Simulation summary

- excess Ga atom in non-crystalline HfO2, defect charge +1, EF at mid-gap, mean over cells (lowest-energy site in each): HSE06 on r²SCAN geometries (remark: not checked against measurements; a learned potential made the glass; the glass settled further in some cells) E_sol (ref. free Ga atom) -1.82 eV
- amorphous In-Ga-Zn oxide (In:Ga:Zn = 5:1:6), O atom (bonded to 2 In and 2 Zn; 3.13 Å from the defect) at an O vacancy with one H 2.7 Å away (charge -1; as H on metal; the missing O was bonded to 2 In and 2 Zn; the metals nearest to the vacant site are In at 1.7 Å, Zn at 1.9 Å, In at 2.0 Å, Zn at 2.7 Å and Ga at 3.6 Å): r2SCAN meta-GGA (remark: such values missed their lab check; a learned potential made the glass; it may ionize in a larger cell; metals trap two of the electrons, and in HSE06 such forms are almost never as stable as charge +1) ¹⁷O C_Q 1.96 MHz, EFG asymmetry parameter η 0.67
- amorphous Ta2O5 with 4.7 OH/nm², reaction O-H* + Zr(NEtMe)4 → O-Zr(NEtMe)3* + HNEtMe (first ligand exchange), slab model with a 1.27 nm² lateral cell: r²SCAN+rVV10 (remark: one patch of a glass that a learned potential made) zero-point vibrational energy (ZPVE) correction to the reaction energy between separated reactants and separated products 0.07 eV
- the transition state in the aqueous cleavage of the Sn-O bond of Sn(OH)F2-OSn(OH)3 (a cluster model of SnO2) by water, 3 further explicit waters, in pure water, hydrolysis; at this point: Sn-O breaks: ωB97M-V/SMD//B3LYP-D4 bond order (Wiberg) of the Sn–O linkage to the departing fragment 0.05, charge of the central Sn in Knizia's intrinsic atomic orbital scheme 2.03 e, q_IAO(leaving O) -0.89 e
- gas-phase dissociative electron attachment e⁻ + Hf(SiH3)(NMe2)3 → Hf(NMe2)3⁻ + SiH3: B2GP-PLYP-D3(BJ)//ωB97X-D3(BJ) (remark: not checked against measurements) thermochemical threshold Eth(0 K) 2.97 eV
- WSSe homobilayer stacked AbA AbA, atomic sequence S-W-Se-Se-W-S from the bottom, under +4% biaxial strain, stacking listed bottom to top, anions in uppercase: optB86b-vdW (remark: not checked against measurements; sensitive to the choice of valence shells) relative energy with respect to AbA BcB stacking 74.88 meV per unit cell, interlayer distance between facing atomic planes 3.812 Å
- gaseous Ru(O)H, name: hydridooxoruthenium: G0W0@ωB97X-D3(BJ)//ωB97X-D3(BJ) (remark: not checked against measurements) IE of occupied level 1, numbered from the top with degenerate levels merged 8.8 eV, IE of occupied level 2, numbered from the top with degenerate levels merged 9.2 eV, IE of occupied level 3, numbered from the top with degenerate levels merged 9.2 eV, IE of occupied level 4, numbered from the top with degenerate levels merged 9.9 eV, IE of occupied level 5, numbered from the top with degenerate levels merged 10.4 eV, IE of occupied level 6, numbered from the top with degenerate levels merged 11.3 eV
- alpha-Al2O3, hafnium–zirconium defect pair (Hf_Al–Zr_Al), most favourable atomic arrangement for each defect charge: r2SCAN meta-GGA (remark: the supercell may bias an open shell's anisotropy; not checked against measurements) lowest eigenvalue of the elastic dipole tensor in charge state -1, with the Fermi level at the VBM (positive for lattice expansion) 30.4 eV, elastic dipole tensor, middle principal component, q = -1, EF at VBM, positive if the defect expands the lattice 41.4 eV, maximum principal elastic dipole, charge -1, EF − E_VBM = 0 (positive for expansion) 53.1 eV
- Ir(MeCp)(cod) adsorbed on Ir(111) precovered with 5.0 O per nm², 1.61 nm² cell, cod: 1,5-cyclooctadiene: RPBE//rev-vdW-DF2 (remark: the same calculation in rev-vdW-DF2 missed its lab check on clean surfaces) adsorption energy (negative values indicate binding) 0.21 eV, change in adsorption energy relative to the clean surface (positive = weaker binding) -0.24 eV
- elementary step Al(CH3CH(CH2)CH3)(Cp)* → Al(CH3CH(CH2)CH3)* + (Cp)* on the mixed Al/Ru termination of RuAl(110): rev-vdW-DF2 aluminum-carbon distance in the activated complex (bond being broken) 2.80 Å, modulus of the imaginary harmonic frequency of the transition structure on a rigid slab 118 cm⁻¹, net QTAIM charge on the adsorbate in the transition state 0.26 e, ZPVE correction to the forward barrier height -0.02 eV
- Si (Fd-3m, no. 227), interstitial Ti at the perfect 60° dislocation, Burgers vector 1/2⟨110⟩, line along ⟨110⟩, glide plane (111), core structure: glide set, with a 5/7 ring and its core atoms paired along the line, one defect per 15.4 Å of line: r2SCAN meta-GGA dNN(Ti) at the dislocation core, q = +1 2.50 Å, Löwdin charge on Ti at the dislocation core in charge state +1 0.75 e, m_Hirshfeld(Ti) at the dislocation core, q = +1 0.76 Bohr magnetons, separation between the most favourable binding site and the centre of the dislocation core in charge state +1 2.2 Å, excess Voronoi volume of its most stable site in the clean dislocation core, for charge state +1 7.1 %
- an O vacancy near the interface of nitrided SiO2 on the polar faces of 4H-SiC, 0.4 Å into the amorphous SiO2 from interface 1, the Si face, (0001), of 4H-SiC against nitrided SiO2, total charge 0, reaction: Si-Si + HF → Si-F + H-Si: HISS (remark: one path at one site in one model; may include a change elsewhere in the stack; not checked against measurements) relative energy of the initial state (zero: separated neutral site and HF gas molecule) -0.16 eV, ΔETS vs. neutral site + HF(g) 1.02 eV, final-state energy relative to the isolated neutral site and gas-phase HF -1.69 eV
- amorphous InZnO_x (In/Zn = 2/1), O atom (bonded to 2 In and 2 Zn; 3.53 Å from the defect) at interstitial H (charge -1; as a hydroxyl; nearest metals In at 2.2 Å, In at 2.5 Å, Zn at 2.5 Å, In at 2.9 Å and Zn at 3.2 Å): HSE06 on r²SCAN geometries (remark: such values missed their lab check; a learned potential made the glass; it may ionize in a larger cell; metals trap two of the electrons, and in HSE06 such forms are almost never as stable as charge +1) ¹⁷O C_Q 3.76 MHz
- amorphous InGaO_x (In/Ga = 2/1), In atom (bonded to 5 O at 2.06 to 2.24 Å) (the higher in coupling of 2 such), pristine, quenched model 4: r²SCAN with semicore states (remark: such values missed their lab check, which had only other elements; a learned potential made the glass) ¹¹⁵In quadrupolar coupling constant C_Q 354 MHz
- monoclinic HfO2 with a fluorinated (001) face carrying bridging fluorine at an areal density of 7.6 nm⁻², surface Hf atom (bonded to 4 O and 2 F, and to S of the adsorbate; 1.0 Å below the adsorbate-free surface's top heavy atom) beside intact adsorbed H2S, surface coverage 0.95 nm⁻²: r²SCAN on r²SCAN+rVV10 geometries (remark: one of several forms of this termination; the surface is metastable, as it has a lower form) Bader effective charge of hafnium in the ground state 2.62 e, QTAIM charge of Hf in the presence of the core hole, including the hole's charge 2.76 e
- Ni2Si (Pnma, no. 62), potassium diffusion via vacancies, at a Ni lattice site with a paired Ni vacancy, cell axes ordered b < a < c: r2SCAN meta-GGA (remark: not checked against measurements; an upper bound; activation energies built on it missed their lab check) diffusion barrier along [010] 1.96 eV, upper-bound activation energy for migration in three dimensions 2.01 eV, highest saddle-point energy for solute jumps, relative to the most stable solute–vacancy pair 1.89 eV
- pristine GaAs(110), recoil ejection of Ga from the surface, 6.752 eV recoil of an Ga lying 0.66 Å below the topmost atom (3 Ga-As bonds to the surface) at 25° to the outward normal, random open azimuth, 1.35 nm² supercell, 0 K, one trajectory: r²SCAN molecular dynamics sphere-integrated magnetic moment on the Ga after 128.36 fs 0.02 Bohr magnetons, sphere-integrated magnetic moment on the Ga after 154.63 fs 0.07 Bohr magnetons, sphere-integrated magnetic moment on the Ga after 188.46 fs 0.14 Bohr magnetons
- orthorhombic Sb2Se3 (Pnma), B on Se's site, on the 4c site with 5 Sb neighbours at a mean 3.00 Å, in the growth that favours it most, with chemical potentials relative to the elements of -0.08 eV for B and -0.48 eV for Se: r²SCAN+rVV10 with HSE06 band edges (remark: not checked against measurements) defect formation energy at the valence band maximum (q = +4) -0.56 eV, defect formation energy at the valence band maximum (q = +3) -0.49 eV, defect formation energy at the valence band maximum (q = +1) 1.38 eV, defect formation energy at the valence band maximum (q = 0) 2.66 eV, defect formation energy at the valence band maximum (q = -2) 4.70 eV, defect formation energy at the valence band maximum (q = -3) 5.45 eV
- amorphous InGaZnO4, reaction Ga-O + HBr → Ga-Br + H-O of one molecule with one Ga-O bond, at one 1.87 Å bond picked for a low transition state, with the attacked Ga bonded to 5 O, and the leaving O to 2 Ga and 1 Zn at angles of 115° and 123° to the bond: PBE0-D3(BJ) on r²SCAN+rVV10 geometries (remark: a learned potential made the glass; the molecule falls apart with no barrier; the attacked bond doesn't fully break) calculated zone-center band gap of the reacted supercell 3.25 eV
- (111)-oriented SrZrO3/BaZrO3 perovskite superlattice, period of 2 + 2 cation planes, relaxed to zero stress, P-1, pseudocubic frame with a ≤ b ≤ c: DFT (PBEsol) (remark: the same calculation in r2SCAN+rVV10 missed its lab check; its symmetry isn't settled) soft-mode frequency ωs in the a direction 124 cm⁻¹, frequency of the b-polarised soft phonon 70 cm⁻¹, soft-mode frequency ωs in the c direction 70 cm⁻¹, relative weight of the soft mode in the phonon part of the permittivity (E ∥ a) 0.33, soft-mode share of the b-axis lattice permittivity 0.21, soft-mode share of the c-axis lattice permittivity 0.17
- 2nd intermediate in Ge-Si cleavage with HF2⁻(aq) as the etching species and the Ge(SiH3)(OH)F-SiH3 cluster standing in for SiGe, 3 further explicit waters, etchant at 1 mol/L, associative path; at this point: with the bond broken and a new group on the center: B3LYP-D4/C-PCM Ge-Si bond distance (bond to the leaving group) 4.106 Å
- α-cristobalite SiO2(101) with 4.9 single silanols per nm², band of the antisymmetric In-C stretch of CH3 bonded to In (mixed with the bend of OH bonded to In and Si; one mode per cell) at the reacting site after the step O-SiMe3* + InMe3 → O-InMe2* + SiMe4 (earlier: SiMe3(NMe2) binds at O-H and loses NMe2 as HNMe2), 1.6 nm² cell: rev-vdW-DF2 (remark: the product may have lower forms) average bond length for the stretching mode 2.149 Å
- bromellite (BeO), carbon dopant on a beryllium site, BTE-RTA, T = 300 K, n_def = 1 × 10^20 cm^-3, charge q = -2, C relaxed into a vacancy–C_i-like complex, phonon–electron scattering omitted: PBEsol (partly with r²SCAN force constants) + T-matrix and Boltzmann transport (remark: the same calculation in r2SCAN missed its lab check on dopants that give free carriers; the defect's scattering is probably a little low) phonon frequency at 50% thermal conductivity accumulation 7.4 THz, phonon mean free path (MFP) at which cumulative κ reaches 50% of the total 32 nm
- near-interface interstitial O atom in the SiO2-on-GaN(1-100) stack, 0.5 Å deep in the amorphous SiO2 measured from interface #1, number of Si bonds 2 for charge 0 e and 2 for charge -2 e: r2SCAN meta-GGA (remark: one site in one model; the defect moves or rebonds away from this site; not converged with the cell's size; the same calculation in HSE06 missed its lab check) effective Hubbard correlation energy U of the defect at charge -1 -0.55 eV